First-principles data

The reaction C8H10N* + H2O → PhNMe2 + OH* at a full inhibitor layer of N,N-dimethylaniline (bound by PhNMe2 → C8H10N* + ½ H2; 1.9 per nm²) on bare ruthenium(0001) (surface cell area 1.57 nm², p = 10 Pa) was studied in transition-state theory on r²SCAN+rVV10 (remark: this method missed its lab check on layers' densities and losses; a higher saddle may lie on the way), where its Arrhenius activation energy at 250 °C, relative to the adsorbed state equals 0.89 eV, its log10 of the prefactor of the reaction from the adsorbed state in s⁻¹ at 250 °C equals 10.4, its log10 k_fwd (k_fwd in s⁻¹, adsorbed reactant) at 250 °C equals 1.8, its common logarithm of the rate coefficient for the reverse process (per second) at 250 °C equals 2.6 and its log10 γ (γ = reaction probability per collision) at 250 °C equals -11.3. Within transition-state theory on optB88-vdW//r²SCAN+rVV10, the reaction O-[C4H12NSi]* + Mo(NMe2)4 → O-Mo(NMe2)3* + [C4H12NSi]NMe2 (Mo(NMe2)4 = tetrakis(dimethylamido)molybdenum) at a full inhibitor layer of bis(dimethylamino)dimethylsilane (bound by SiMe2(NMe2)2 + H* → SiC4H12N* + C2H7N; 2.1 per nm²), less one molecule per cell, on amorphous SiO2 with 4.1×10¹⁴ OH/cm² (surface cell area 1.45 nm², p = 10 Pa) (remark: not checked against measurements; an unconfirmed saddle; one patch of a glass that a learned potential made; the reference layer relaxed to a lower form; the slab has a lower form; with estimated vibrations) is found to have a log10 k_fwd (k_fwd in s⁻¹, adsorbed reactant) at 250 °C of -8.6. Within transition-state theory on rev-vdW-DF2//r²SCAN+rVV10, the reaction O-H* + HfCp(OMe)3 → O-Hf(OMe)3* + CpH (HfCp(OMe)3 = (cyclopentadienyl)trimethoxohafnium) at a full inhibitor layer of (dimethylamino)trimethylsilane (bound by SiMe3(NMe2) + H* → SiC3H9* + C2H7N; 2.5 per nm²), less one molecule per cell, on amorphous HfO2 with 6.7×10¹⁴ OH/cm² (surface cell area 1.19 nm², p = 10 Pa) (remark: not checked against measurements; one patch of a glass that a learned potential made; with estimated vibrations) is found to have a log10 of the net rate per site in s⁻¹ at 150 °C, ignoring competing reactions of -4.2, a log10 of the net rate per site in s⁻¹ at 250 °C, ignoring competing reactions of -4.8 and a log10 of the net rate per site in s⁻¹ at 350 °C, ignoring competing reactions of -5.2. Within optB88-vdW//r²SCAN+rVV10, the reaction [C4H9S]* + InCp → C5H5* + [C4H9S]In (InCp = (cyclopentadienyl)indium) at a full inhibitor layer of butanethiol (bound by BuSH → C4H9S* + ½ H2; 5.6 per nm²) on bare TiN(100) slab (surface cell area 1.78 nm²) (remark: not checked against measurements; from a constrained structure, not a true saddle; the reference layer relaxed to a lower form) is found to have a transition-state energy relative to the separated reactants of 3.38 eV and an energy barrier with respect to the adsorbed state of 3.73 eV. The reaction [CHO2]* + Ru(tmm)(CO)3 → [CHO2]Ru(tmm)(CO)2* + CO (Ru(tmm)(CO)3 = tricarbonyl(trimethylenemethane)ruthenium) at a full inhibitor layer of HCOOH (bound by HCOOH → CHO2* + ½ H2; 6.7 per nm²), less one molecule per cell, on bare copper(111) (surface cell area 1.48 nm²) was studied in optB88-vdW//r²SCAN+rVV10 (remark: not checked against measurements), where its transition-state energy relative to the separated reactants equals 0.73 eV, its energy barrier with respect to the adsorbed state equals 1.62 eV, its ΔE, separated reactants → adsorbed products equals -0.04 eV and its net reaction energy with reactants and products at infinite separation equals 0.73 eV. The reaction Hf(NMe2)4 → C8H23HfN4* + H* (by C-H scission; Hf(NMe2)4 = tetrakis(dimethylamido)hafnium) at a full inhibitor layer of dichlorodimethylsilane (bound by SiMe2Cl2 → SiC2H6* + 2 Cl*; 2.0 per nm²) on bare W(110) (1.48 nm² cell, gas at 10 Pa) was studied in transition-state theory on optB88-vdW//r²SCAN+rVV10 (remark: not checked against measurements; assumes that the H is carried off; the inhibitors move aside, over an unknown barrier; with estimated vibrations), where its log10 of the net rate per site in s⁻¹ at 150 °C, ignoring competing reactions equals -1.4, its log10 of the net rate per site in s⁻¹ at 250 °C, ignoring competing reactions equals -2.4 and its log10 of the net rate per site in s⁻¹ at 350 °C, ignoring competing reactions equals -3.1.